Computed values

ZrIn3, (100) film, about 11 Å thick, with Mg for the outermost In by r2SCAN -> mean density of states in a window of roughly ±0.2 eV centred on EF 0.817 states/eV per atom
BaLa₂Se₃ (barium lanthanum selenide) [P3̄m1, No. 164] by HSE06 -> mean density of states in a window of roughly ±0.2 eV centred on EF 0.346 states/eV per atom